DFT results

α-Sb₂Te₃, arsenic substitutional on antimony (As_Sb); DD-RSH-CAM; nearest-neighbour As–Te distance, charge state 0 2.78 angstrom; As off-site displacement, q = 0 0.03 angstrom